Calculations on Cu2Al2TeS3 (C2) with r2SCAN with HSE06 band edges yield a p-type pinning energy E_pin(p) − E_VBM of 0.21 eV and an n-type Fermi-level limit below the conduction band edge of 1.04 eV. Calculations on BaLa2PtO5 (P4/mbm) with r2SCAN with HSE06 band edges (remark: only lower bounds) yield a p-type pinning energy E_pin(p) − E_VBM of 0.10 eV and an n-type Fermi-level limit below the conduction band edge of 1.72 eV. Calculations on GeS2 (P42/nmc) with r2SCAN+rVV10 with HSE06 band edges (remark: only lower bounds) yield a p-type pinning energy E_pin(p) − E_VBM of -0.67 eV and an n-type Fermi-level limit below the conduction band edge of -0.41 eV. Calculations on VRuAs (F-43m) with r2SCAN with HSE06 band edges yield a p-type pinning energy E_pin(p) − E_VBM of 0.29 eV and an n-type Fermi-level limit below the conduction band edge of 0.04 eV. Calculations on LiB13C2 (Imma) with r2SCAN with HSE06 band edges yield a p-type pinning energy E_pin(p) − E_VBM of -0.26 eV and an n-type Fermi-level limit below the conduction band edge of 1.53 eV. Calculations on Sn3O4 (P42/mbc) with r2SCAN with HSE06 band edges (remark: only lower bounds) yield a p-type pinning energy E_pin(p) − E_VBM of -0.08 eV and an n-type Fermi-level limit below the conduction band edge of 0.09 eV. With r2SCAN+rVV10 with HSE06 band edges, we obtain for rock-salt PbSe (Fm-3m) a p-type pinning energy E_pin(p) − E_VBM of -0.73 eV and an n-type Fermi-level limit below the conduction band edge of -0.26 eV. Calculations on LaZnSbO (P4/nmm) with r2SCAN with HSE06 band edges yield a p-type pinning energy E_pin(p) − E_VBM of -1.03 eV and an n-type Fermi-level limit below the conduction band edge of 0.00 eV. With r2SCAN with HSE06 band edges, we obtain for beta-RuP4 (P-1) a p-type pinning energy E_pin(p) − E_VBM of -0.34 eV and an n-type Fermi-level limit below the conduction band edge of -0.49 eV. With r2SCAN with HSE06 band edges, we obtain for In6TeO12 (R-3) a p-type pinning energy E_pin(p) − E_VBM of 1.62 eV and an n-type Fermi-level limit below the conduction band edge of -0.89 eV. With r2SCAN with HSE06 band edges, we obtain for Mg2CdZnO4 (I-42m) a p-type pinning energy E_pin(p) − E_VBM of 0.22 eV and an n-type Fermi-level limit below the conduction band edge of -1.44 eV. Calculations on Cu3PSe4 (I-42m) with r2SCAN with HSE06 band edges yield a p-type pinning energy E_pin(p) − E_VBM of -1.01 eV and an n-type Fermi-level limit below the conduction band edge of 0.50 eV. With r2SCAN with HSE06 band edges, we obtain for rhombohedral BaBiO3 a p-type pinning energy E_pin(p) − E_VBM of 0.31 eV. Calculations on MgB4 (Pnma) with r2SCAN with HSE06 band edges yield a p-type pinning energy E_pin(p) − E_VBM of -1.95 eV and an n-type Fermi-level limit below the conduction band edge of 0.12 eV. With r2SCAN+rVV10 with HSE06 band edges, we obtain for MgZnSe2 (Pna21) a p-type pinning energy E_pin(p) − E_VBM of -0.02 eV and an n-type Fermi-level limit below the conduction band edge of 0.08 eV. With r2SCAN with HSE06 band edges, we obtain for PtS (P42/m) (remark: only lower bounds) a p-type pinning energy E_pin(p) − E_VBM of -1.10 eV and an n-type Fermi-level limit below the conduction band edge of -0.50 eV. With r2SCAN with HSE06 band edges, we obtain for ErCuS2 (Pnma) (remark: only lower bounds) a p-type pinning energy E_pin(p) − E_VBM of 0.38 eV and an n-type Fermi-level limit below the conduction band edge of 1.29 eV. Calculations on Cd2ZnTe3 (Cc) with r2SCAN+rVV10 with HSE06 band edges yield a p-type pinning energy E_pin(p) − E_VBM of -0.36 eV and an n-type Fermi-level limit below the conduction band edge of -0.04 eV. With r2SCAN+rVV10 with HSE06 band edges, we obtain for Mg2CdSeS2 (Cmc21) (remark: only lower bounds) a p-type pinning energy E_pin(p) − E_VBM of 0.21 eV and an n-type Fermi-level limit below the conduction band edge of -0.17 eV. Calculations on Zn2GeSiN4 (I-4) with r2SCAN with HSE06 band edges yield a p-type pinning energy E_pin(p) − E_VBM of 1.44 eV and an n-type Fermi-level limit below the conduction band edge of 0.46 eV. With r2SCAN with HSE06 band edges, we obtain for Cu2InAlS4 (I-4) a p-type pinning energy E_pin(p) − E_VBM of -0.10 eV and an n-type Fermi-level limit below the conduction band edge of 0.49 eV. Calculations on LiAlGe (F-43m) with r2SCAN with HSE06 band edges yield a p-type pinning energy E_pin(p) − E_VBM of -0.69 eV and an n-type Fermi-level limit below the conduction band edge of -0.31 eV. With r2SCAN with HSE06 band edges, we obtain for In6WO12 (R-3) a p-type pinning energy E_pin(p) − E_VBM of 2.08 eV and an n-type Fermi-level limit below the conduction band edge of 0.02 eV. With r2SCAN with HSE06 band edges, we obtain for CaGe2O5 (Pbam) a p-type pinning energy E_pin(p) − E_VBM of 1.65 eV and an n-type Fermi-level limit below the conduction band edge of -0.24 eV. With r2SCAN with HSE06 band edges, we obtain for SrCu2GeS4 (P3_221) a p-type pinning energy E_pin(p) − E_VBM of -0.22 eV and an n-type Fermi-level limit below the conduction band edge of 1.13 eV. With r2SCAN with HSE06 band edges, we obtain for RuSbS (P21/c) a p-type pinning energy E_pin(p) − E_VBM of -0.40 eV and an n-type Fermi-level limit below the conduction band edge of -0.24 eV. With r2SCAN with HSE06 band edges, we obtain for Ta2O3(TeO3)2 (P21/c) a p-type pinning energy E_pin(p) − E_VBM of 1.78 eV. Calculations on Sc3InS6 (R3) with r2SCAN with HSE06 band edges yield a p-type pinning energy E_pin(p) − E_VBM of 0.72 eV and an n-type Fermi-level limit below the conduction band edge of 0.09 eV. With r2SCAN with HSE06 band edges, we obtain for AgZnAsO4 (I-4) a p-type pinning energy E_pin(p) − E_VBM of 1.31 eV and an n-type Fermi-level limit below the conduction band edge of 0.72 eV. Calculations on SrGaTaO5 (C2/c) with r2SCAN with HSE06 band edges yield a p-type pinning energy E_pin(p) − E_VBM of 1.75 eV and an n-type Fermi-level limit below the conduction band edge of 0.81 eV. With r2SCAN with HSE06 band edges, we obtain for TiSnO4 (I4_1md) (remark: only lower bounds) a p-type pinning energy E_pin(p) − E_VBM of 1.24 eV and an n-type Fermi-level limit below the conduction band edge of -0.26 eV. With r2SCAN with HSE06 band edges, we obtain for SrBiO2Br (Cmcm) a p-type pinning energy E_pin(p) − E_VBM of 0.54 eV and an n-type Fermi-level limit below the conduction band edge of 0.82 eV.